## MoNbB in Cmcm, #63
r2SCAN meta-GGA results
calculated Eg: 0.0 eV

## Ti₅Te₄ in I4/m, #87
r²SCAN+rVV10 results
shear elastic modulus: 30 GPa
elastic modulus: 70 GPa